Calculated properties

compound; space group; method; remark; ΔH_mix relative to AgCd₂AlS₄ (Ama2) and AgHg₂AlS₄ (Ama2) [meV per atom]
AgAlCdHgS₄; Ama2, #40; r²SCAN+D3(BJ); doubtful: it includes the strain energy of another functional's geometry; -3.272